Relaxed structures from a DFT study of Y on Al's site at the perfect basal screw dislocation in AlN (P63mc)

They can include metastable forms and reference structures, such as a clean host or a free molecule. Learned potentials proposed many of the starting structures, and made any amorphous part.

The defect in the dipole's cell (Al287N288Y), relaxed in r2SCAN:
576
Lattice="16.2484 -14.9327 1.5532 16.1962 14.9327 -1.5536 0 0 12.4276" pbc="T T T"
N 22.726 7.17 -0.639
Al 10.129 7.767 -0.604
Al 22.722 5.271 -0.53
Al 20.93 7.767 -0.466
N 20.937 9.664 -0.451
Al 11.936 10.233 -0.454
N 20.921 4.705 -0.354
Al 11.941 5.286 -0.385
N 11.927 7.184 -0.441
N 17.326 7.181 -0.358
Al 15.532 7.766 -0.356
N 15.536 9.66 -0.363
Al 17.33 10.251 -0.355
N 15.534 4.69 -0.273
Al 17.325 5.286 -0.278
N 17.33 12.146 -0.291
Al 15.538 12.734 -0.27
N 11.925 2.192 -0.157
Al 20.865 2.808 -0.194
N 17.302 2.198 -0.095
Al 15.518 2.793 -0.118
N 15.547 -0.295 0.129
Al 17.33 0.3 0.108
N 20.92 -0.306 0.193
Al 11.955 0.289 0.165
N 3.785 2.199 0.177
Al 29.129 2.79 0.158
N 17.345 -2.784 0.295
Al 15.554 -2.192 0.271
Al 22.675 0.326 0.257
N 11.961 -2.799 0.362
Al 20.943 -2.204 0.387
N 10.197 -0.31 0.357
Al 10.175 -2.196 0.508
N 25.283 2.083 0.474
Al 7.445 2.788 0.513
N 10.163 -5.275 0.631
Al 22.753 -4.679 0.622
N 22.736 -2.782 0.592
N 7.442 4.685 0.577
Al 25.437 5.318 0.638
N 26.381 -5.265 0.919
Al 6.532 -4.667 0.942
N 9.215 7.174 0.935
Al 23.633 7.776 0.896
N 6.522 -2.77 0.965
N 23.656 4.686 1.009
Al 9.226 5.274 0.95
Al 26.409 -2.221 1.053
Al 23.621 2.776 1.118
N 20.023 7.184 1.107
Al 12.838 7.762 1.123
N 12.842 9.652 1.106
Al 20.028 10.25 1.12
N 28.192 -2.815 1.192
Al 4.732 -2.2 1.173
N 26.44 -0.349 1.201
N 9.179 2.188 1.237
N 12.846 4.69 1.196
Al 20.021 5.291 1.206
N 14.632 7.176 1.198
Al 18.228 7.769 1.187
N 18.232 9.664 1.191
Al 14.635 10.246 1.191
Al 6.484 0.322 1.302
N 18.229 4.695 1.282
Al 14.638 5.281 1.265
N 14.637 12.141 1.266
Al 18.231 12.736 1.271
N 4.723 -0.303 1.37
N 31.794 -0.304 1.425
Al 28.189 0.281 1.375
N 19.99 2.199 1.409
Al 12.835 2.794 1.382
Al 18.208 2.796 1.433
Al 1.131 0.297 1.453
N 14.621 2.197 1.452
N 14.708 -12.743 1.67
Al 18.255 -12.137 1.689
N 12.868 -0.302 1.735
N 18.238 -0.296 1.686
Al 14.645 0.296 1.664
Al 20.018 0.306 1.704
N 28.147 2.194 1.67
N 18.264 -10.238 1.833
Al 14.68 -9.649 1.844
N 14.657 -2.785 1.84
Al 18.247 -2.195 1.84
Al 4.689 2.805 1.773
N 12.89 -10.244 1.904
Al 20.054 -9.642 1.923
N 14.666 -7.753 1.913
Al 18.257 -7.163 1.928
N 18.256 -5.268 1.921
Al 14.661 -4.678 1.918
N 20.037 -2.788 1.939
Al 12.864 -2.198 1.887
N 23.717 -0.301 1.939
Al 9.222 0.273 1.903
N 6.442 2.176 1.934
Al 26.355 2.798 1.894
N 20.051 -7.75 2.013
Al 12.874 -7.152 1.99
N 12.87 -5.264 2.006
Al 20.05 -4.683 1.994
N 9.237 -2.781 2.107
N 26.381 4.688 2.12
Al 6.508 5.269 2.12
N 9.226 -7.723 2.198
Al 23.668 -7.172 2.231
N 23.673 -5.272 2.198
Al 9.248 -4.683 2.2
Al 23.672 -2.196 2.154
N 7.447 -5.257 2.471
Al 25.466 -4.688 2.463
N 25.453 -2.794 2.549
Al 7.455 -2.191 2.507
N 22.725 7.169 2.475
Al 10.133 7.761 2.505
N 10.156 4.685 2.552
Al 22.73 5.266 2.579
Al 20.933 7.765 2.645
Al 11.934 10.241 2.649
N 3.825 -2.787 2.727
N 7.502 -0.295 2.712
Al 25.447 0.296 2.725
Al 11.942 5.283 2.723
N 11.929 7.178 2.668
N 17.328 7.179 2.749
N 15.536 9.66 2.744
N 20.938 9.663 2.658
Al 29.095 -2.201 2.768
N 22.659 2.175 2.799
Al 10.152 2.798 2.778
N 15.538 4.689 2.834
N 20.931 4.7 2.758
Al 17.331 5.283 2.829
Al 15.534 7.766 2.75
Al 17.331 10.251 2.752
N 17.329 12.147 2.817
Al 15.537 12.736 2.835
N 29.108 -0.303 2.912
N 11.924 2.192 2.949
Al 20.905 2.801 2.925
N 2.034 -0.299 2.982
Al 3.814 0.307 2.972
Al 30.886 0.293 2.99
N 17.315 2.199 3.009
Al 15.526 2.792 2.987
N 17.367 -12.738 3.222
Al 15.587 -12.14 3.233
N 15.552 -0.294 3.235
Al 17.336 0.301 3.214
Al 29.077 2.794 3.247
N 20.938 -0.306 3.297
Al 11.955 0.289 3.272
N 3.786 2.198 3.285
N 15.578 -10.242 3.382
Al 17.366 -9.646 3.395
N 17.347 -2.783 3.401
Al 15.555 -2.192 3.378
Al 22.705 0.315 3.363
N 25.41 2.186 3.423
N 20.961 -10.23 3.476
Al 11.972 -9.648 3.485
N 17.359 -7.752 3.473
N 11.955 -7.75 3.543
Al 15.565 -7.163 3.467
N 15.562 -5.269 3.471
Al 17.354 -4.678 3.466
N 11.961 -2.794 3.47
Al 20.949 -2.202 3.491
N 10.197 -0.309 3.464
Al 20.96 -7.167 3.584
N 20.962 -5.27 3.564
Al 11.961 -4.683 3.565
Al 10.174 -2.195 3.615
Al 7.446 2.788 3.621
Al 10.159 -7.156 3.724
N 10.165 -5.262 3.743
Al 22.755 -4.676 3.726
N 22.74 -2.778 3.695
N 7.443 4.685 3.685
Al 25.449 5.273 3.727
N 22.754 -7.765 3.759
N 26.386 -5.275 4.031
N 9.216 7.173 4.044
Al 23.643 7.758 4.002
Al 6.534 -4.672 4.051
N 6.524 -2.774 4.074
Al 26.396 -2.197 4.137
N 23.671 4.674 4.12
Al 9.226 5.273 4.058
Al 23.689 2.766 4.24
N 20.024 7.18 4.215
Al 12.836 7.766 4.228
N 12.839 9.658 4.211
Al 20.029 10.248 4.228
N 28.185 -2.8 4.291
Al 4.734 -2.201 4.281
N 26.429 -0.315 4.264
N 9.18 2.188 4.345
N 12.845 4.69 4.304
Al 20.028 5.285 4.314
N 14.63 7.177 4.303
Al 18.23 7.767 4.294
N 18.233 9.662 4.298
Al 14.634 10.248 4.296
Al 6.485 0.322 4.409
N 18.233 4.694 4.391
Al 14.636 5.282 4.37
N 14.634 12.143 4.372
Al 18.231 12.736 4.377
N 4.725 -0.304 4.477
N 31.788 -0.299 4.528
Al 28.189 0.286 4.473
N 20.004 2.198 4.518
Al 12.834 2.794 4.488
Al 18.22 2.794 4.539
Al 1.129 0.298 4.558
N 14.619 2.197 4.553
N 14.667 -12.738 4.754
Al 18.257 -12.136 4.797
N 12.869 -0.301 4.841
N 18.243 -0.296 4.79
Al 14.646 0.296 4.769
Al 20.027 0.306 4.807
N 28.181 2.189 4.782
N 18.265 -10.237 4.941
Al 14.673 -9.65 4.948
N 14.656 -2.787 4.946
Al 18.249 -2.194 4.945
Al 4.693 2.806 4.879
Al 26.41 2.804 4.928
N 12.883 -10.244 5.007
Al 20.055 -9.642 5.03
N 14.662 -7.754 5.018
Al 18.257 -7.163 5.035
N 18.256 -5.269 5.027
Al 14.659 -4.682 5.024
N 20.039 -2.788 5.043
Al 12.864 -2.196 4.995
N 23.715 -0.293 5.046
Al 9.223 0.274 5.01
N 6.444 2.176 5.041
N 20.052 -7.749 5.12
Al 12.867 -7.165 5.09
N 12.867 -5.274 5.109
Al 20.051 -4.683 5.1
N 9.236 -2.778 5.215
N 26.399 4.689 5.222
Al 6.51 5.272 5.227
N 9.241 -7.76 5.289
Al 23.67 -7.172 5.337
N 23.676 -5.271 5.302
Al 9.247 -4.678 5.31
Al 23.672 -2.189 5.257
N 7.454 -5.269 5.579
Al 25.468 -4.68 5.565
N 25.456 -2.781 5.647
Al 7.455 -2.189 5.615
N 22.73 7.154 5.583
Al 10.13 7.769 5.613
N 10.157 4.686 5.659
Al 22.74 5.242 5.691
Al 20.938 7.758 5.75
N 3.825 -2.788 5.835
N 7.502 -0.294 5.82
Al 25.456 0.291 5.795
Al 11.941 5.287 5.829
N 11.927 7.184 5.775
N 15.534 9.662 5.85
N 20.94 9.659 5.764
Al 11.932 10.245 5.754
Al 29.09 -2.2 5.87
N 22.685 2.175 5.94
Al 10.152 2.8 5.886
N 15.533 4.691 5.939
N 20.935 4.695 5.87
Al 17.325 5.285 5.931
N 17.325 7.18 5.854
Al 15.531 7.767 5.856
Al 17.33 10.251 5.858
N 17.329 12.146 5.922
Al 15.537 12.734 5.94
N 29.1 -0.304 6.016
Al 20.922 2.794 6.04
N 2.034 -0.299 6.085
Al 3.815 0.308 6.077
Al 30.882 0.291 6.096
N 11.925 2.192 6.055
N 17.3 2.196 6.103
Al 15.518 2.793 6.088
N 17.355 -12.736 6.322
Al 15.568 -12.142 6.326
N 15.55 -0.297 6.339
Al 17.334 0.299 6.316
N 20.931 -0.309 6.405
Al 11.955 0.291 6.378
N 3.787 2.199 6.388
N 25.433 2.175 6.389
Al 29.085 2.79 6.353
N 15.572 -10.244 6.485
Al 17.362 -9.647 6.5
N 17.346 -2.785 6.505
Al 15.554 -2.194 6.483
Al 22.696 0.318 6.469
N 20.963 -10.228 6.583
Al 11.982 -9.645 6.594
N 17.356 -7.753 6.579
Al 15.562 -7.164 6.572
N 15.561 -5.27 6.577
Al 17.354 -4.68 6.571
N 11.961 -2.798 6.575
Al 20.947 -2.205 6.596
N 10.198 -0.308 6.571
N 11.962 -7.751 6.652
Al 20.961 -7.168 6.69
N 20.962 -5.273 6.669
Al 11.96 -4.69 6.669
Al 10.175 -2.193 6.722
Al 7.446 2.79 6.728
Al 10.162 -7.173 6.822
N 10.164 -5.273 6.846
Al 22.754 -4.68 6.828
N 22.738 -2.786 6.793
N 7.443 4.687 6.792
Al 25.449 5.265 6.831
N 22.756 -7.761 6.867
N 26.381 -5.264 7.14
Al 23.645 7.757 7.105
Al 6.536 -4.676 7.155
N 6.524 -2.777 7.18
Al 26.391 -2.194 7.238
N 23.681 4.651 7.238
Al 9.226 5.276 7.165
N 9.215 7.176 7.151
N 20.019 7.181 7.318
Al 12.834 7.772 7.336
N 12.836 9.668 7.321
Al 20.028 10.249 7.332
N 28.18 -2.796 7.395
Al 4.734 -2.201 7.387
N 26.411 -0.311 7.365
Al 23.738 2.711 7.423
N 12.844 4.691 7.41
Al 20.014 5.287 7.411
N 14.628 7.181 7.41
Al 18.226 7.768 7.399
N 18.231 9.663 7.404
Al 14.634 10.248 7.404
Al 6.484 0.324 7.516
N 9.179 2.189 7.452
N 18.22 4.695 7.494
Al 14.634 5.284 7.476
N 14.636 12.141 7.479
Al 18.23 12.736 7.484
N 4.724 -0.304 7.584
N 31.792 -0.302 7.629
Al 28.179 0.279 7.58
N 19.952 2.191 7.599
Al 12.833 2.795 7.595
Al 18.188 2.796 7.632
Al 1.132 0.298 7.661
N 14.618 2.197 7.66
N 14.672 -12.741 7.861
Al 18.259 -12.135 7.896
N 12.868 -0.301 7.947
N 18.232 -0.301 7.896
Al 14.646 0.296 7.874
Al 20.013 0.302 7.909
N 28.171 2.185 7.893
Al 26.388 2.782 7.922
N 18.265 -10.237 8.044
Al 4.69 2.807 7.985
N 12.886 -10.247 8.119
Al 14.675 -9.649 8.055
Al 20.055 -9.641 8.135
N 14.662 -7.754 8.125
Al 18.257 -7.163 8.14
N 18.255 -5.27 8.133
Al 14.66 -4.682 8.13
N 14.657 -2.787 8.052
N 20.036 -2.794 8.147
Al 12.865 -2.196 8.1
Al 18.245 -2.198 8.051
N 23.667 -0.319 8.148
Al 9.223 0.275 8.117
N 6.442 2.177 8.147
N 20.051 -7.749 8.227
Al 12.868 -7.164 8.199
N 12.868 -5.273 8.215
Al 20.05 -4.687 8.204
N 9.236 -2.777 8.319
N 26.395 4.661 8.342
Al 6.509 5.273 8.334
N 9.245 -7.767 8.393
Al 23.671 -7.165 8.445
N 23.677 -5.26 8.411
Al 9.248 -4.676 8.412
Al 23.654 -2.202 8.359
N 7.456 -5.271 8.685
Al 25.469 -4.664 8.678
Al 7.455 -2.187 8.72
N 22.721 7.161 8.684
Al 10.13 7.771 8.719
N 25.454 -2.752 8.765
N 10.156 4.686 8.766
Al 22.717 5.259 8.766
N 3.824 -2.788 8.94
N 7.502 -0.293 8.925
Al 25.381 0.267 8.863
Al 11.941 5.287 8.936
N 11.926 7.183 8.881
Al 20.928 7.763 8.853
N 20.938 9.662 8.869
Al 11.925 10.261 8.863
Al 29.093 -2.205 8.972
N 22.511 2.127 8.993
Al 10.152 2.8 8.993
N 15.531 4.691 9.046
N 20.914 4.7 8.971
Al 17.322 5.286 9.039
N 17.325 7.181 8.961
Al 15.531 7.767 8.963
N 15.536 9.661 8.956
Al 17.33 10.252 8.964
N 17.328 12.148 9.029
Al 15.536 12.736 9.049
N 29.109 -0.317 9.109
Al 20.813 2.801 9.122
N 2.032 -0.298 9.193
Al 3.813 0.308 9.184
Al 30.894 0.292 9.196
N 11.925 2.192 9.163
N 17.299 2.198 9.216
N 25.131 2.152 9.196
Al 15.515 2.793 9.198
N 17.37 -12.737 9.422
Al 15.592 -12.138 9.419
N 15.547 -0.296 9.447
Al 17.33 0.298 9.424
Al 29.147 2.788 9.44
N 20.901 -0.327 9.517
Al 11.955 0.289 9.486
N 3.785 2.199 9.496
N 15.577 -10.241 9.589
Al 17.366 -9.645 9.606
N 17.346 -2.786 9.613
Al 15.554 -2.193 9.59
Al 22.657 0.293 9.572
N 20.962 -10.227 9.689
Al 11.98 -9.65 9.706
N 17.358 -7.752 9.685
Al 15.564 -7.163 9.678
N 15.561 -5.27 9.684
Al 17.354 -4.68 9.679
N 11.962 -2.792 9.681
Al 20.933 -2.214 9.706
N 10.197 -0.308 9.678
N 11.958 -7.752 9.761
Al 20.96 -7.167 9.798
N 20.96 -5.27 9.778
Al 11.963 -4.681 9.773
Al 10.175 -2.194 9.829
Al 7.445 2.789 9.834
Al 10.164 -7.152 9.918
N 10.167 -5.261 9.947
Al 22.752 -4.678 9.939
N 22.731 -2.781 9.907
N 7.442 4.686 9.898
Al 25.432 5.343 9.922
N 22.755 -7.758 9.973
N 26.382 -5.261 10.244
Al 23.629 7.781 10.206
Al 6.534 -4.67 10.258
N 6.523 -2.773 10.284
N 23.662 4.663 10.322
Al 9.226 5.275 10.271
N 9.215 7.176 10.255
Al 26.386 -2.131 10.357
Al 23.474 2.786 10.37
N 20.019 7.186 10.427
Al 12.835 7.77 10.439
N 12.838 9.665 10.419
Al 20.027 10.25 10.439
N 28.168 -2.767 10.506
Al 4.733 -2.2 10.493
N 26.396 -0.18 10.51
N 12.844 4.69 10.517
Al 20.011 5.295 10.522
N 14.629 7.18 10.518
Al 18.225 7.77 10.506
N 18.231 9.665 10.51
Al 14.637 10.245 10.51
Al 6.484 0.323 10.622
N 9.179 2.189 10.558
N 18.22 4.696 10.602
Al 14.635 5.283 10.585
N 14.64 12.137 10.586
Al 18.23 12.736 10.591
N 4.723 -0.303 10.69
N 31.786 -0.299 10.741
Al 28.246 0.257 10.693
N 19.951 2.195 10.73
Al 12.834 2.795 10.703
Al 1.129 0.298 10.772
N 14.619 2.197 10.771
Al 18.184 2.798 10.752
N 14.719 -12.742 10.945
Al 18.255 -12.137 11.006
N 18.226 -0.3 11.007
Al 14.645 0.296 10.983
Al 20.003 0.302 11.021
N 28.401 2.116 10.985
Y 26.331 2.712 11.04
N 12.868 -0.301 11.055
Al 4.689 2.806 11.093
N 12.885 -10.245 11.229
N 18.264 -10.238 11.152
Al 14.678 -9.648 11.163
Al 20.054 -9.642 11.243
N 14.666 -7.753 11.231
Al 18.256 -7.163 11.248
N 18.254 -5.27 11.242
Al 14.662 -4.678 11.237
N 14.658 -2.785 11.16
Al 12.864 -2.197 11.209
Al 18.242 -2.197 11.161
Al 9.223 0.274 11.224
N 20.051 -7.749 11.334
Al 12.875 -7.151 11.3
N 12.87 -5.264 11.317
Al 20.048 -4.686 11.316
N 20.033 -2.792 11.263
N 23.687 -0.306 11.278
N 6.441 2.176 11.254
N 9.237 -2.78 11.427
Al 6.508 5.271 11.44
N 9.226 -7.716 11.479
N 23.677 -5.26 11.518
Al 9.249 -4.682 11.522
Al 23.652 -2.199 11.474
N 26.377 4.882 11.462
Al 23.671 -7.166 11.552
N 7.447 -5.256 11.791
Al 25.469 -4.663 11.778
Al 7.456 -2.189 11.827
N 25.457 -2.747 11.863
N 10.156 4.686 11.872
N 3.825 -2.787 12.047
N 7.502 -0.294 12.032
Al 29.096 -2.213 12.099
N 22.617 2.187 12.089
Al 10.152 2.799 12.1
Al 25.381 0.192 12.156
N 2.032 -0.298 12.301
N 29.115 -0.332 12.253
Al 3.813 0.308 12.291
Al 30.889 0.29 12.319
N 17.364 -12.737 12.537
Al 15.58 -12.146 12.543
N 15.574 -10.246 12.699
Al 17.364 -9.648 12.714
N 20.961 -10.229 12.796
Al 11.993 -9.599 12.819
N 17.357 -7.753 12.793
Al 15.563 -7.162 12.787
N 15.56 -5.269 12.792
Al 17.353 -4.679 12.787
N 11.979 -7.715 12.864
Al 20.96 -7.168 12.905
N 20.961 -5.272 12.885
Al 11.959 -4.692 12.883
Al 10.16 -7.183 13.04
N 22.755 -7.762 13.078
